Task: estimate the r²SCAN result for an O atom (neighbours Ga at 1.85 Å (which has 3 O), In at 2.05 Å (5 O), In at 2.14 Å (5 O); 5.68 Å from the defect) at an O vacancy holding one H (charge 0; as H on metal; the missing O was bonded to 1 Ga and 3 Zn; nearest metals Ga at 1.6 Å, Zn at 1.8 Å, Zn at 2.2 Å, Zn at 3.7 Å and Zn at 3.8 Å) in amorphous InGaZnO4 of low density (4.75 g/cm³) (remark: a learned potential made the glass; this form is never the stable one in HSE06).
Answer: s-like net spin within the atom's PAW radius 0.007 electrons and on-site p spin magnetisation within the PAW radius 0.043 electrons

Q: What does LAK on r2SCAN geometries give for an In atom (neighbours O at 2.11, 2.12, 2.14, 2.26, 2.32 and 2.38 Å; H at 2.20 Å; nearest metal In at 3.24 Å; 2.2 Å from the defect) at interstitial H (charge 0; as H on metal; nearest metals In at 2.2 Å, In at 2.6 Å, Ga at 2.6 Å, In at 2.7 Å and In at 3.0 Å) in amorphous In-Ga-Zn oxide (In:Ga:Zn = 4:1:1) (remark: a learned potential made the glass; the structure isn't a minimum in HSE06; this form is never the stable one in HSE06)?
A: The s-like net spin within the atom's PAW radius is -0.013 electrons, the on-site p spin magnetisation within the PAW radius is -0.006 electrons and the on-site d spin population (PAW sphere) is 0.010 electrons.

Task: estimate the transition-state theory with Eckart tunneling on CCSD(T)//ωB97X-D3(BJ) result for the gas-phase protolysis MoCl5 + H2O2 → Mo(OOH)Cl4 + HCl (remark: the same calculation in ωB97M-V missed its lab check on rates; its basis overbinds saddles with such heavy atoms, so the barrier is probably too low).
Answer: log10 rate constant (cm3 molecule-1 s-1, 100 °C, high-P limit) -18.0, log10 rate constant (cm3 molecule-1 s-1, 200 °C, high-P limit) -17.3, log10 rate constant (cm3 molecule-1 s-1, 300 °C, high-P limit) -16.8 and log10 rate constant (cm3 molecule-1 s-1, 400 °C, high-P limit) -16.4

Q: What does r²SCAN give for Ni vacancy in NiSi2 (space group Fm-3m) (remark: this method missed its lab check on diffusion in compounds; which defect holds an off-stoichiometry is unsure)?
A: The E_f,eff (300 °C, stoichiometric composition) is 0.61 eV.

Q: What does rev-vdW-DF2//r2SCAN+rVV10 give for bis(ethylcyclopentadienyl)ruthenium adsorbed on a-Al2O3 with a surface OH coverage of 7.2 per nm² (surface cell area 1.11 nm²) (remark: not checked against measurements; includes a surface proton's move; one patch of a glass that a learned potential made; the slab has a lower form)?
A: The molecular adsorption energy (negative if bound) is -0.99 eV.

Task: estimate the LDA result for Lu-substituted polar orthorhombic Hf0.5Zr0.5O2 with Lu on 18.8% of cation sites and 4.69% of the O sites vacant to compensate it (at zero stress, single quasirandom Hf13Zr13Lu6O61 supercell without domain walls, tensor axes: 1 long axis, 3 along P (P = 0 in fluorite)) (remark: not checked against measurements; the polar phase is strongly distorted).
Answer: d33 -1.7 pm/V, d31 4.2 pm/V, d32 -2.3 pm/V, d15 5.0 pm/V, d24 14.0 pm/V and clamped-film piezoelectric coefficient d33,f along c -1.19 pm/V

Q: What does ωB97M-V/C-PCM//B3LYP-D4 give for F⁻-promoted aqueous Si-Si hydrolysis in Si(SiH3)(OH)2-SiH3 (Si cluster model) (3 additional explicit H₂O, etchant at 1 mol L⁻¹, associative reaction path) (remark: this method missed its lab check)?
A: The ΔGPC relative to isolated reactants (T = 25 °C) is -109.1 kJ mol⁻¹.

Q: What does transition-state theory on rev-vdW-DF2//r2SCAN+rVV10 give for the reaction Ru(dmbd)(CO)3 → C9H9O3Ru* + H* (by C-H scission; Ru(dmbd)(CO)3 = tricarbonyl(2,3-dimethylbutadiene)ruthenium) at a full inhibitor layer of acetic acid (bound by AcOH → C2H3O2* + ½ H2; 7.6 per nm²), less one molecule per cell, on bare Ru(0001) (1.57 nm² cell, gas at 10 Pa) (remark: not checked against measurements; a product has no bond to the surface, and might desorb; with estimated vibrations)?
A: The log10 of the reverse rate constant in s⁻¹ at 250 °C is 2.1.

Task: estimate the harmonic transition-state theory on RPBE//rev-vdW-DF2 result for the reaction TiCpCl3* → TiCpCl2* + Cl* on Si-terminated C54-TiSi2(111) (remark: the reactant is unbound in this method, so this means little).
Answer: log10 kf(200 °C) in s⁻¹ 0.5, log10 kf(300 °C) in s⁻¹ 2.5 and log10 kf(400 °C) in s⁻¹ 3.9

Task: estimate the transition-state theory on HSE06-D3(BJ)//r2SCAN+rVV10 result for the reaction PCl3 → PCl2* + Cl* (opening one of the surface's Si-Ge bonds) on Si0.5Ge0.5(100)-(2×1):Cl (1 Cl per dimer atom) (10 Pa gas pressure, 1.22 nm² cell) (remark: r2SCAN+rVV10 missed its lab check on sticking probabilities; one random arrangement of the alloy; the product can fall back, so it assumes a further step that takes 1 s).
Answer: log10 of the net turnover frequency in s⁻¹ at 150 °C, neglecting competing reactions -22.0, log10 of the net turnover frequency in s⁻¹ at 250 °C, neglecting competing reactions -20.0, log10 of the net turnover frequency in s⁻¹ at 350 °C, neglecting competing reactions -18.9 and log10 of the net turnover frequency in s⁻¹ at 450 °C, neglecting competing reactions -18.0

Q: What does ωB97M-V//ωB97X-D3(BJ) give for the gas-phase ion-pair formation e⁻ + GeH2(py) → GeH(py)⁺ + H⁻ + e⁻ (py: pyridine) (remark: not checked against measurements)?
A: The minimum energy thermochemically required for the reaction at 0 K is 7.90 eV.

Q: What does harmonic transition-state theory on rev-vdW-DF2 give for ZnCl* dissociation to Zn* and Cl* on the Mo(110) surface (remark: this method missed its lab check on barriers)?
A: The log10 kf(200 °C) in s⁻¹ is 11.9, the log10 kf(300 °C) in s⁻¹ is 12.0, the log10 kf(400 °C) in s⁻¹ is 12.1 and the log10 kb (s⁻¹ per site, unit coverages) at 300 °C is 7.0.

Q: What does PBE0-D3(BJ)//ωB97X-D3(BJ) give for the gas-phase dissociative electron attachment e⁻ + MoCl(PMe3) → Mo(PMe3) + Cl⁻ (remark: not checked against measurements; a ground state's spin is unsure)?
A: The minimum energy thermochemically required for the reaction at 0 K is 1.48 eV.

Task: estimate the r2SCAN ΔSCF result for an In atom (neighbours O at 2.10, 2.12, 2.13 and 2.19 Å; H at 1.81 Å; nearest metal Zn at 3.11 Å; 1.81 Å from the defect) at interstitial H (charge -1; as H on metal; nearest metals In at 1.8 Å, Ga at 1.9 Å, Zn at 3.3 Å, In at 3.4 Å and In at 3.4 Å) in amorphous InGaZnO_x (In/Ga/Zn molar ratio 2/2/1) (remark: not checked against measurements; a learned potential made the glass; usually not the lowest form at this charge; includes a lasting rearrangement of the glass; without the cell's charged background, about 0.2 eV higher per unit of positive charge).
Answer: ΔBE(In 3d) relative to the In mean in the defect-free film -0.14 eV

Task: estimate the r²SCAN result for an O atom (bonded to 4 Zn; 3.61 Å from the defect) at an O vacancy (charge 0; the missing O was bonded to 1 In, 1 Ga and 2 Zn; nearest metals Ga at 1.7 Å, Zn at 1.9 Å, Zn at 2.0 Å, In at 2.9 Å and Ga at 3.2 Å) in amorphous InGaZnO_x (In/Ga/Zn molar ratio 4/2/3) (remark: such values missed their lab check; a learned potential made the glass).
Answer: nuclear quadrupole coupling constant C_Q of ¹⁷O -1.59 MHz and EFG asymmetry parameter η 0.57

Q: What does PBEsol on HSE06 geometries give for a Si_i center in Si (charge -1, spin 1/2, about C2v symmetry, nucleus: Si with 4 Si at 2.29 to 2.46 Å, part of the defect and with the most spin, mean of 2 alike) (remark: probably depends on the cell's size; sensitive to the k-mesh)?
A: The spin-up minus spin-down electron count in the atom's Voronoi cell is 0.097 electrons.